compound  space group  case  measured  method  electron effective mass [electron masses]
10H-ZnS  -  -  ZnS (phase not stated): electron mass 0.28 m_e (300 K)  r2SCAN meta-GGA  0.20
ordered CdS0.25Te0.75  P-43m, #215  at the lattice parameters of Hg4STe3  -  DFT-LDA  0.05
Cs2HgSnS4  C2, #5  -  -  r2SCAN meta-GGA  0.43
Ga3AuO6  P-1, #2  -  -  DFT (PBEsol)  1.30
MgPb4SSe4  I4/m, #87  (001) plane strained biaxially by -1%  -  GLLB-SC  0.23
Cu6Si2O7  P2/c  -  -  optB88-vdW  1.00
CF5NS2  P-1, #2  (100) plane strained biaxially by -1%  -  r2SCAN+D3(BJ)  3.53
ZrSnPtS6  P3m1, #156  (0001) plane strained biaxially by +0.5%  -  revTPSS  0.59